Compound; System; Method; Calculated minimum direct energy gap [eV]; experiment
tetragonal BiOBr; on the r2SCAN+rVV10 structure; G0W0@r²SCAN; 3.91; smallest direct gap 3.0 eV (293 K, optical absorption)